DFT results

Compound & Symmetry & Case & Functional & Result \\
\hline
TiNbC2 & P4/mmm & - & GGA-PBE & density of electronic states g(E) within roughly 0.4 eV on either side of the Fermi level 0.314 states/eV per atom \\
Ta3Al5 & P4/mmm & - & GGA-PBEsol & density of electronic states g(E) within roughly 0.4 eV on either side of the Fermi level 0.441 states/eV per atom \\
VSe$_{2}$ & P-3m1, trigonal & Cu$_{\mathrm{i}}$ (q = 0), supercell size: 24 atoms & PBE+D3(BJ) & density of electronic states g(E) within roughly 0.4 eV on either side of the Fermi level 0.647 states/eV per atom; total spin moment per cell 0.003 μ_B; largest atomic spin magnetic moment 0.496 μ_B \\
Al$_{3}$Ni$_{4}$CoSi$_{2}$ & Amm2, orthorhombic & - & BLYP & density of electronic states g(E) within roughly 0.4 eV on either side of the Fermi level 0.411 states/eV per atom; DOS spin polarization near E$_{F}$ -3.94 %; largest atomic spin magnetic moment 0.267 μ_B \\
AgCuIn4 & I422 & Cd substituting for Ag, 1 in 4 & GGA-PBE & density of electronic states g(E) within roughly 0.4 eV on either side of the Fermi level 0.358 states/eV per atom \\
W4MoN5 & P-6m2 & neutral Mo vacancy, 40-atom cell & GGA-PBE & density of electronic states g(E) within roughly 0.4 eV on either side of the Fermi level 0.475 states/eV per atom \\
CoPtO$_{2}$ & R-3m, rhombohedral & -2.25% biaxial strain in the (0001) plane, indexed on the ordered cell & GGA-PBE & density of electronic states g(E) within roughly 0.4 eV on either side of the Fermi level 0.252 states/eV per atom \\
Li2RhGa & F-43m & Ir substituting for Rh, 1 in 8 & GGA-PBEsol & density of electronic states g(E) within roughly 0.4 eV on either side of the Fermi level 0.325 states/eV per atom \\